Computed values

TASK predicts that GaAl4Sb5 (I-4m2) has an average electron effective mass of 0.21 mₑ.
r2SCAN meta-GGA gives the V<sub>2</sub>PdAgS<sub>4</sub>(11-20) surface (P-3m1) (thickness t = 7.8 Å) (remark: doubtful) an average nearest-neighbor distance ⟨d<sub>NN</sub>⟩ of 2.313 Å, a slab thickness between the outermost nuclei of 6.749 Å and a shortest interatomic distance of 2.269 Å.
HISS gives YMn2PN (Cmcm) a largest local magnetic moment (spin contribution) of 2.846 μB.
GGA-PBEsol gives Y4Ru3Ni (I4/mmm) a DOS near E<sub>F</sub> (about ±0.2 eV) of 0.573 states/eV per atom, a Hill-averaged shear modulus G<sub>H</sub> of 48.41 GPa, a Young's modulus E in the Hill approximation of 127.7 GPa, an elastic modulus C<sub>11</sub> of 181.5 GPa, an elastic modulus C<sub>12</sub> of 96.98 GPa and an elastic modulus C<sub>13</sub> of 75.17 GPa.
SOGGA predicts that the Ba<sub>3</sub>Au<sub>4</sub>Cu<sub>2</sub>(110) surface (C2/m) (thickness t = 8.5 Å) (remark: doubtful: it includes the strain energy of another functional's geometry) has a specific surface energy of 0.77 J/m2.
TASK gives a 2D slab of Sn<sub>2</sub>Pt<sub>2</sub>SSe<sub>7</sub> (Cm) (1-layer slab) (remark: doubtful) an IP of 5.90 eV.
HSE06 hybrid DFT gives a molybdenum-on-titanium substitution (site 3 of 3) in Ti<sub>5</sub>B<sub>6</sub> (Cmmm) (1-in-20 replacement) (remark: doubtful: the average over energy may be far from the value at the Fermi level itself, and can even change the other way) a DOS near E<sub>F</sub> (about ±0.4 eV) of 0.288 states/eV per atom.
vdW-DF3-opt1 gives the Ni<sub>4</sub>Cu<sub>4</sub>Zn(001) surface (I4/mmm) (thickness t = 5.3 Å) a DOS near E<sub>F</sub> (about ±0.2 eV) of 1.388 states/eV per atom.
BEEF-vdW gives the neutral magnesium vacancy in MgRuCo<sub>2</sub>C (P4/mmm) (30-site supercell) a DOS near E<sub>F</sub> (about ±0.4 eV) of 0.967 states/eV per atom, a DOS spin polarization near E<sub>F</sub> of -49.88 %, a total magnetic moment per cell of 13.07 μB and a largest local magnetic moment (spin contribution) of 1.041 μB.
mBEEF predicts that a germanium-on-gallium substitution (next to 1 As and 3 Sb) in InGa<sub>3</sub>As<sub>3</sub>Sb (P3m1) (1-in-12 replacement) (remark: doubtful: it includes the strain energy of another functional's geometry) has a substitution energy E<sub>sub</sub> of 1.07 eV.
GGA-PBEsol gives AuSn<sub>2</sub>Sb (R3m) a Debye temperature from elastic constants of 144.3 K.
r2SCAN meta-GGA predicts that a tin-on-aluminum substitution (5-fold site) in Ca<sub>2</sub>Pt<sub>4</sub>Al<sub>3</sub>Si (P-4m2) (1-in-12 replacement) has a lattice parameter a of 4.179 Å, a lattice parameter c of 10.54 Å, an average distance from the dopant site to its 5 nearest neighbors of 2.656 Å and a ΔV<sub>atom</sub>/V<sub>atom</sub> of 1.238 %.